First-principles data

Crystal & Symmetry & Case & Theory & Result \\
\hline
LiScTaCoCu2Al3 & Pm & +1.6% biaxial strain in the (001) plane, other dimensions held & r²SCAN & mean nearest-neighbour (NN) spacing 2.495 Å; min. Li–1NN distance 2.680 Å; longest Li bond length in the first coordination shell 3.034 Å \\
Ba4AlInSn2Sb2 & Pm & on the lattice of Ba4AlInSn2As2 & GGA-PBEsol & mean nearest-neighbour (NN) spacing 3.056 Å; mean first-shell distance ⟨R⟩ for the Sb site 2.822 Å \\
tetragonal ErLi$_{2}$Au$_{3}$ & P4/mmm & fixed LaLi$_{2}$Au$_{3}$ cell & GGA-PBEsol & mean nearest-neighbour (NN) spacing 2.824 Å; average Er-site bond length (14 nearest neighbors) 3.208 Å \\
monoclinic TaNbAsP & Cm & [100], [010] shear strain component = +4.5% & r²SCAN & mean nearest-neighbour (NN) spacing 2.539 Å; min. Ta–1NN distance 2.518 Å; longest Ta bond length in the first coordination shell 2.651 Å \\
tetragonal ordered HgSe$_{0.2}$Te$_{0.8}$ & I$\bar{4}$m2 & [001], [110] shear strain component = +3.6% & r²SCAN & mean nearest-neighbour (NN) spacing 2.796 Å; min. Se–1NN distance 2.711 Å; longest Se bond length in the first coordination shell 2.737 Å \\
Nb2SB & P63/mmc & on the lattice of Nb2SC & GGA-PBEsol & mean nearest-neighbour (NN) spacing 2.307 Å; average B-site bond length (6 nearest neighbors) 2.229 Å \\
tetragonal HfTiZr$_{4}$Si$_{4}$ & P4/m & (001) biaxial strain, ε$_{∥}$ = +2%, ε$_{⊥}$ = 0 & r²SCAN & mean nearest-neighbour (NN) spacing 2.664 Å; min. Ti–1NN distance 2.796 Å; longest Ti bond length in the first coordination shell 2.796 Å \\
tetragonal TaWNb$_{2}$Si$_{4}$As$_{4}$ & I4mm & fixed TaWNb$_{2}$Si$_{4}$P$_{4}$ cell & r²SCAN & mean nearest-neighbour (NN) spacing 2.543 Å; average As-site bond length (9 nearest neighbors) 2.783 Å \\
monoclinic C$_{28}$H$_{16}$N$_{2}$ & C2/c & [010], [001] shear strain component = +3.6% & r²SCAN+D3(BJ) & mean nearest-neighbour (NN) spacing 1.162 Å; min. C–1NN distance 1.080 Å; longest C bond length in the first coordination shell 1.431 Å \\
rhombohedral In$_{5}$GaAlSb$_{7}$ & R3m & fixed In$_{5}$GaAlAs$_{7}$ cell & r²SCAN & mean nearest-neighbour (NN) spacing 2.766 Å; average Sb-site bond length (6 nearest neighbors) 2.791 Å \\
trigonal Mo$_{2}$W$_{2}$S$_{7}$Te & P3m1 & +1.6% uniaxial deformation along [11$\bar{2}$0], cell otherwise fixed & HSE06+D3 & mean nearest-neighbour (NN) spacing 2.414 Å; min. Mo–1NN distance 2.374 Å; longest Mo bond length in the first coordination shell 2.675 Å \\
orthorhombic MoPtB$_{2}$ & Pnma & fixed MoNiB$_{2}$ cell & r²SCAN & mean nearest-neighbour (NN) spacing 1.909 Å; average Pt-site bond length (5 nearest neighbors) 2.152 Å \\